DFT results

Q: What does r2SCAN give for a (010) slab of CuGa3In (P21/m) (d_slab = 7.8 Å)?
A: The electronic density of states near the Fermi level (within about 0.2 eV) is 0.356 states/eV per atom.

Task: estimate the Stillinger-Weber (force field) result for Cd2SSe (Cmmm).
Answer: compression modulus 57 GPa

Q: What does HSE06 give for a (101) slab of Al5CuNi4 (P4/mmm) (d_slab = 8.5 Å)?
A: The theoretical bandgap is 0.00 eV.

Task: estimate the r2SCAN result for a (10-10) slab of strontium telluride (P63/mmc) (d_slab = 15.9 Å).
Answer: specific surface energy 0.50 J m⁻²

Q: What does r2SCAN+D3(BJ) give for a neutral Se vacancy (site 2 of 3) in Pt2Se3 (C2/m) (30-atom cell, Se-rich growth conditions)?
A: The formation enthalpy is 2.20 eV.

Task: estimate the r2SCAN result for a Br-on-C substitution in P-AlCTi3 (x_Br = 14.3%).
Answer: electronic density of states near the Fermi level (within about 0.4 eV) 0.794 states/eV per atom

Q: What does LDA give for Pd substituting for Ni (next to 12 Ni) in Ni3Cu3Al2 (P3m1) (16.7% Pd)?
A: The electronic density of states near the Fermi level (within about 0.4 eV) is 0.821 states/eV per atom, the degree of spin polarisation around EF is -21.19 %, the M_tot per cell is 1.477 Bohr magnetons and the largest single-site spin moment (m_max) is 0.531 Bohr magnetons.

Q: What does HSE06 give for an Al-on-W substitution in tungsten diphosphide (Cmc21) (1 of 12 replaced)?
A: The electronic density of states near the Fermi level (within about 0.4 eV) is 0.139 states/eV per atom.